Calculated properties

With DFT (r2SCAN), we obtain for hexagonal Ir<sub>3</sub>Zn<sub>4</sub> [No. 176] a volume per atom of 13.9 Å³/atom.